When CoH6RbZn [P312] is calculated with DFT-HSE06, the theoretical E_gap is 3.33 eV.